Calculated properties

ordered Sc0.6Al0.4N in Immm by r2SCAN meta-GGA → incompressibility 231 GPa
CdZn4S4Se in R3m by DFT (PBE) → cell volume per atom 21.9 Å3/atom
Cu4SO3, sheet by DFT (PBE) → electron work function 4.92 eV
NbWS4 in Pm, 2D sheet, 2 monolayers by r2SCAN meta-GGA → density of electronic states g(E) within roughly 0.2 eV on either side of the Fermi level 0.438 states/eV per atom
In5Sb4Bi in Imm2, (100) surface, 9.3 Å film by AM05 → ionisation energy 4.31 eV
wolframite-type MgWO4(010) surface, t_film = 11.5 Å by r2SCAN meta-GGA → specific surface energy 0.66 J m⁻²
chalcopyrite BeSiAs2(110) surface in I-42d, t_film = 11.3 Å by DFT (PBEsol) → specific surface energy 1.00 J m⁻²
TaNbAsP in Imm2 by DFT (PBEsol) (remark: doubtful: it includes the strain energy of another functional's geometry) → formation enthalpy -0.84 eV/atom
SrCaScVO6 in I-4 by HSE06 hybrid DFT → computed bandgap energy 2.85 eV
ordered CsCl0.2Br0.8(100) surface in I4/m, t_film = 11.3 Å by DFT (PBEsol) → ionisation energy 5.47 eV
MoTe2 in P2_1/m, 2D sheet, 2 monolayers by r2SCAN+rVV10 → density of electronic states g(E) within roughly 0.2 eV on either side of the Fermi level 0.198 states/eV per atom
Sb4Se3STe2 in Pm by PBE+D3(BJ) → formation enthalpy -0.20 eV/atom
Ge6Si in Cm, As substituting for Si (site 2 of 2), 1 in 6 by MACE-MPA-0 (machine-learned potential) → substitutional energy -0.02 eV
NbWSe4 in P-3m1, Cr substituting for W, 1 in 6 by r2SCAN+rVV10 → density of electronic states g(E) within roughly 0.4 eV on either side of the Fermi level 0.391 states/eV per atom
Ti4HgPbC2(11-20) surface in P-6m2, t_film = 4.7 Å by DFT (PBEsol) → specific surface energy 2.15 J m⁻²
ordered In0.5Ga0.5As in P3m1 by r2SCAN+rVV10 → cell volume per atom 25.3 Å3/atom
Ti2AlC MAX phase(10-10) surface, t_film = 5.3 Å by DFT (PBE) → average nearest-neighbour interatomic distance 2.233 angstrom, separation of the film's two opposite outermost atomic planes 5.644 angstrom, shortest interatomic distance 2.038 angstrom
ReSTe in F-43m, (001) surface, 5.0 Å film by DFT (PBEsol) → electron work function 4.80 eV
HfTiGe2Te8 in Cm, neutral V_Ge center (next to 3 Te and 1 Ti), periodic cell with 36 atoms by vdW-DF-C09 (remark: doubtful) → total magnetic moment per cell 0.219 Bohr magnetons, maximum site-projected spin moment 0.078 Bohr magnetons
Si2GeN4 in P2_1/m by MS2 → computed direct band gap 3.834 eV
rock-salt LaAs in Fm-3m, neutral As vacancy, 32-atom cell by vdW-DF → density of electronic states g(E) within roughly 0.4 eV on either side of the Fermi level 0.293 states/eV per atom
YScInN3(010) surface in Imm2, t_film = 4.7 Å by DFT (PBE) → ionisation energy 3.83 eV
NbW(010) surface in Cmme, t_film = 9.1 Å by DFT (PBE) → density of electronic states g(E) within roughly 0.2 eV on either side of the Fermi level 0.836 states/eV per atom
ZrSnS4 in P2/m, 2D sheet, 2 monolayers by HSE03 → computed bandgap energy 0.83 eV